First-principles data

| crystal | space group | case | theory | remark | maximum zone-center phonon frequency (no LO-TO splitting) [cm^-1] |
|---|---|---|---|---|---|
| Mg2Hg4Se5S | Cm | biaxially strained by +1.5% in the (100) plane | SevenNet-l3i5 (machine-learned potential) | without LO-TO splitting | 304 |
| CaRhSi | P4/nmm | - | r2SCAN | without LO-TO splitting | 354 |